DFT results

| compound | symmetry | case | theory | E_vac − E_CBM [eV] |
|---|---|---|---|---|
| Ca2NCl | P63/mmc | (11-20) surface, 5.4 Å film | HSE06 hybrid DFT | 1.89 |